r²SCAN gives NaDyS2 (space group R-3m) a minimum dysprosium–sulfur bond distance d_min of 2.74 Å and a minimum sodium–sulfur bond distance d_min of 2.91 Å.
r2SCAN+rVV10 gives SrCa2P2 (space group P-3m1) a slope of Eg versus pressure of -32.4 meV/GPa, a computed band gap volume deformation potential of 1.41 eV, a computed dE_g^dir/d ln V of 0.24 eV and a bulk modulus B of 43.7 GPa.
r2SCAN+U predicts that Co(VO)2(PO4)2·4H2O (space group P-1) has an effective electron mass at 3° to the ab-plane normal of 19 mₑ and an effective mass of electrons at an angle of 3° to [110] of 26 mₑ.
r²SCAN predicts that RuNb3(PO4)6 (space group R3) has a zz component of the Ru electric-field-gradient tensor in its principal axis system of 19.4 ×10²¹ V/m², an EFG asymmetry parameter η at the Ru site of 0.00, an unsigned quadrupole coupling constant (QCC) of Ru of 216 MHz and a highest ν_NQR(Ru) of 64.8 MHz.
r²SCAN predicts that Sc10Si3Sb3 (space group P-62m) has a small-sphere absorption in water over the 400–700 nm range of 16 μm²/μm³ and a small-sphere absorption in water over the 700–1350 nm range of 5.8 μm²/μm³.
r2SCAN shifted to the HSE06 gap predicts that PtIn8O8 (space group Fm-3m) has a static index of refraction (electronic only) of 2.53, an electronic dielectric constant of 6.41, an index of refraction at 589 nm of 2.86, a lowest photon energy with direct absorption coefficient α_dir ≥ 1 μm⁻¹ of 1.78 eV, a computed absorption edge offset above Eg of 0.02 eV and a lowest photon energy with direct absorption coefficient α_dir ≥ 10 μm⁻¹ of 2.81 eV.
r²SCAN predicts that SrYIn6 (space group P4/mmm) has a G of 26.5 GPa, an elastic modulus (E) of 67.0 GPa, a Poisson's ratio σ of 0.26, a mass density of 6.87 g/cm³, a bulk modulus B of 47.2 GPa and a universal anisotropy index A^U of 0.13.
r2SCAN+rVV10 predicts that C6H4N2S4 (space group P21/c) has a 2p-projected electron count per C site in the occupied bands of 2.7, a VBM-referenced center of mass of the occupied C 2p partial DOS of -6.03 eV, a 1s-projected electron count per H site in the occupied bands of 0.6, a VBM-referenced center of mass of the occupied H 1s partial DOS of -7.67 eV, a 2p-projected electron count per N site in the occupied bands of 3.4 and a VBM-referenced center of mass of the occupied N 2p partial DOS of -4.87 eV.
r²SCAN predicts that Zr3Co2RuGa3 (space group P-62m) has a partial DOS of Zr 4d states at EF per eV and Zr atom of 0.64, a partial DOS of Co 3d states at EF per eV and Co atom of 0.53, a partial DOS of Ru 4d states at EF per eV and Ru atom of 0.45, a partial DOS of Ga 4s states at EF per eV and Ga atom of 0.014 and a partial DOS of Ga 4p states at EF per eV and Ga atom of 0.40.
r2SCAN + spin-orbit coupling predicts that Mg2SnF6 (space group P-31m) has a SOC-induced valence-band spin splitting of 0.00 meV, a valence-band spin-splitting strength αv of 0.00 eV Å, a conduction-band spin splitting of 0.00 meV and a linear spin-splitting coefficient of the conduction band of 0.00 eV Å.
r2SCAN+U predicts that KFe(CO3)(PO4) (space group P21) has a hole mass along the b-axis of 0.83 mₑ and a mh* (∥ a) of 22 mₑ.
r²SCAN predicts that Pd4Pt3Zn (space group C2/m) has a Drude plasma energy ħΩ_p of 3.72 eV, a √⟨v_F²⟩ of 2.44 ×10⁵ m/s, a ρλ of 10.7 ×10⁻¹⁶ Ω m², a ħω_p,min of 3.39 eV, a Drude plasma energy (maximum over directions) of 3.90 eV and a ρ0λ along the best axis of 9.70 ×10⁻¹⁶ Ω m².